When NiPtSi2 (P21/m, no. 11) is calculated with DFT (r2SCAN), the magnetic moment is 0.0 μB per atom.

When PrYMg4 (F-43m) is calculated with DFT (r2SCAN) (remark: 4f moments left out), the magnetic moment is 0.0 μB per atom.

When TiFe15P64 (C2) is calculated with DFT (r2SCAN), the magnetic moment is 0.0 μB per atom.

We ran r2SCAN+rVV10 on ZrSnI6 (P-31c, no. 163) and found that its magnetic moment is 0.0 μB per atom.

We ran DFT (r2SCAN) on Pt3Bi2S2 (I213) and found that its magnetic moment is 0.0 μB per atom.

We ran DFT (r2SCAN) on CaCuIn2 (Cmcm, no. 63) and found that its magnetic moment is 0.0 μB per atom.

We ran DFT (PBEsol) on orthorhombic NiGe and found that its magnetic moment is 0.0 μB per atom.

When Pt2HgPo3 (P-3m1, no. 164) is calculated with DFT (r2SCAN), the magnetic moment is 0.0 μB per atom.

We ran r2SCAN+rVV10 on RbLaSe2 (R-3m) and found that its magnetic moment is 0.0 μB per atom.

We ran r2SCAN+rVV10 on FeCo4Al (P3m1, no. 156) and found that its magnetic moment is 1.6 μB per atom.

We ran DFT (r2SCAN) on AcPt2In (P63/mmc, no. 194) and found that its magnetic moment is 0.0 μB per atom.

When D019 Fe3Ga is calculated with DFT (r2SCAN), the magnetic moment is 1.8 μB per atom.

We ran r2SCAN+U on β′-LiNiPO4 and found that its magnetic moment is 0.0 μB per atom.

We ran DFT (r2SCAN) on TiPd3In (C2/c) and found that its magnetic moment is 0.0 μB per atom.

When NaGaO2 (Pna21, no. 33) is calculated with DFT (r2SCAN), the magnetic moment is 0.0 μB per atom.

When PdAl31O48 (R3) is calculated with DFT (r2SCAN) (remark: the magnetic order is undecided), the magnetic moment is 0.0 μB per atom.

We ran DFT (r2SCAN) on MoPt3 (Pm-3m) and found that its magnetic moment is 0.5 μB per atom.

When Ba7PbAs16S32 (P1, no. 1) is calculated with HSEsol, the magnetic moment is 0.0 μB per atom.

When CeFeB4 (Pbam, no. 55) is calculated with DFT (r2SCAN), the magnetic moment is 0.3 μB per atom.

When CaHg16Cd15O32 (C2/m, no. 12) is calculated with r2SCANh, the magnetic moment is 0.0 μB per atom.

We ran r2SCAN0 on Ba16MnZr7O32 (P4/mmm) (remark: the magnetic order is undecided) and found that its magnetic moment is 0.1 μB per atom.

We ran r2SCAN+rVV10 on Mg2Pt5Si3 (Cmc21, no. 36) and found that its magnetic moment is 0.0 μB per atom.

When Dy4NiRh3 (Pmmm, no. 47) is calculated with DFT (r2SCAN) (remark: 4f moments left out), the magnetic moment is 0.0 μB per atom.

We ran DFT (r2SCAN) on Sc6SeS5 (C2/m) and found that its magnetic moment is 0.0 μB per atom.